* Cs2SeN2 [R-3m, No. 166]: SCAN calculated energy gap 1.36 eV
* MnAu5 [Cmmm, No. 65]: HSE06 (remark: without LO-TO splitting) ω_max(Γ) 167 cm-1